First-principles data

According to rev-vdW-DF2, atomic N adsorbed on Rh(111) precovered with 1.9 (MeCp) per nm² (1.57 nm² cell) has a smallest bond length between N of the adsorbate and Rh of the surface of 1.90 Å.